r2SCAN-L run on MnP-type iridium monosilicide finished: density of states within about 0.2 eV of the Fermi energy = 0.438 states/eV per atom
HSE06 run on intermetallic Mn3Rh (Pm-3m, no. 221), (111) slab, 8.2 Å thick film finished: work function = 4.84 eV
PBEsol run on EuI2 (europium(II) iodide) (Pnma, no. 62), (100) slab, 12.1 Å thick film finished: avg. NN distance rNN = 3.223 Å, geometric slab thickness excluding atomic radii = 9.491 Å, closest atom–atom distance = 3.172 Å
r2SCAN run on L10 NiFe (P4/mmm, no. 123), Sb at the Fe position (SbFe), 1 out of 16 finished: lattice parameter along the a axis = 2.536 Å, c-axis lattice parameter = 3.554 Å, mean distance between the dopant and its 12 nearest neighbours = 2.597 Å, lattice volume change on a per-atom basis = 2.413 %
HSE06 run on NbWGeSi3 (P4mm, no. 99), neutral missing Ge atom (VGe), pure-element reservoirs, 24-atom supercell (remark: doubtful: it includes the strain energy of another functional's geometry) finished: ΔEf = 3.07 eV
r2SCAN run on arsenopyrite-type iridium pernitride, P at the N position (PN) (site 1 of 2), 1 out of 32 finished: ΔE_sub = -0.44 eV
PBEsol run on intermetallic Sc4VRu5 (P4/mmm, no. 123), neutral missing Ru atom (Va_Ru) (site 1 of 3), 40-atom simulation cell finished: density of states within about 0.4 eV of the Fermi energy = 0.655 states/eV per atom
r2SCAN run on SrNiSiN (P4/nmm), (100) surface, 7.5 Å film finished: surface energy = 1.34 J/m²